HSE06 with spin-orbit coupling gives AgGa$_{2}$AsS$_{2}$ (P-4m2, tetragonal) an energy gap E$_{g}$ from the HSE06 hybrid functional with spin–orbit interaction of 1.24 eV, a VB-edge spin splitting Δ$_{v}$ from HSE06 of 0.000 meV, a HSE06 linear spin-splitting constant α$_{VBM}$ of 0.03 eV Å, a Rashba contribution to the spin texture at the valence band edge (HSE06) of 0.00 %, a HSE06 spin splitting at the conduction band minimum of 0.000 meV and a coefficient of the k-linear term in the conduction-band-edge spin splitting calculated with HSE06 of 0.09 eV Å. HSE06 with spin-orbit coupling gives K$_{2}$Na$_{2}$Ca$_{2}$Hg$_{2}$BiSbAs$_{2}$ (Pmn2$_{1}$, orthorhombic) an energy gap E$_{g}$ from the HSE06 hybrid functional with spin–orbit interaction of 0.13 eV, a VB-edge spin splitting Δ$_{v}$ from HSE06 of 184 meV, a HSE06 linear spin-splitting constant α$_{VBM}$ of 4.39 eV Å, a Rashba contribution to the spin texture at the valence band edge (HSE06) of 56 %, a single-axis spin fraction at the valence band edge in HSE06 of 100 % and an overall single-axis fraction of the VBM spin texture (HSE06) of 85 %. HSE06 with spin-orbit coupling predicts that BiRuIrTeSeS (P2$_{1}$, monoclinic) has an energy gap E$_{g}$ from the HSE06 hybrid functional with spin–orbit interaction of 0.60 eV, a VB-edge spin splitting Δ$_{v}$ from HSE06 of 387 meV, a HSE06 spin splitting at the conduction band minimum of 8 meV, a coefficient of the k-linear term in the conduction-band-edge spin splitting calculated with HSE06 of 0.30 eV Å, a HSE06 Rashba fraction of the CBM spin texture of 6 % and a uniaxial spin fraction at the CB edge (HSE06) of 74 %.